Formula	Case	Functional	Remark	Result
cluster of 3 tantalum atoms on hydroxylated monoclinic HfO2(-111) with 2.3 terminal OH per nm² and 2.3 bridging OH per nm²	lowest-energy structure found, surface reactions included	r2SCAN+rVV10	it reacts with the surface, and a lower structure may well be missing	smallest Ta-Ta separation within the cluster 2.50 Å; closest contact with a surface O atom 1.86 Å; net Bader charge of the cluster 2.61 e; net Hirshfeld spin moment of the cluster 0.8 μB; adhesion energy of the cluster to the support, without cluster relaxation energy (positive = attractive) 9.71 eV
a 4-atom Ta cluster on bare NiAl(110)	lowest heaped or upright form	r2SCAN+rVV10	-	smallest Ta-Ta separation within the cluster 2.58 Å; closest contact with a surface Ni atom 2.44 Å; net Bader charge of the cluster 0.54 e; net Hirshfeld spin moment of the cluster 1.1 μB; adhesion energy of the cluster to the support, without cluster relaxation energy (positive = attractive) 9.85 eV